r²SCAN+rVV10 run on orthorhombic TaO2I (space group Imm2) finished: ΔEf = -2.33 eV/atom
r²SCAN+rVV10 run on tetragonal YNb2Si2C (space group P4/mmm) finished: ΔEf = -0.61 eV/atom
r²SCAN run on monoclinic Li2WO4 (space group P21/c) finished: ΔEf = -2.37 eV/atom; vs measured: Li2WO4 (R-3): formation enthalpy = -1603 kJ/mol
GGA-PBEsol run on cubic Li2ScIn (space group Fm-3m) finished: ΔEf = -0.29 eV/atom
GGA-PBE run on CdI2-type IrTe2 finished: ΔEf = -0.25 eV/atom
rev-vdW-DF2 run on monoclinic TlSbS2 (space group Pm) finished: ΔEf = -0.34 eV/atom
r²SCAN run on tetragonal TiAl2Ge (space group I4/mmm) finished: ΔEf = -0.38 eV/atom
r²SCAN run on tetragonal CaLuC4 (space group I41/amd) finished: ΔEf = -0.21 eV/atom
rev-vdW-DF2 run on orthorhombic Hg2CdBr6 (space group C222) finished: ΔEf = -0.53 eV/atom
optB88-vdW run on monoclinic Ta2ReSe6 (space group Cm) finished: ΔEf = -0.70 eV/atom
r²SCAN+rVV10 run on rhombohedral BaHPO3 (space group R3m) finished: ΔEf = -2.45 eV/atom
r²SCAN run on cubic ZrCu (space group Pm-3m) finished: ΔEf = -0.12 eV/atom